First-principles data

hybrid DFT (HSE06) gives AsGa2N (space group P-4m2, No. 115) a calculated electronic band gap of 0.00 eV.
DFT (PBEsol) gives the NaCl-type OSr (001) surface (13.0 Å film) an E_vac − E_VBM of 3.67 eV.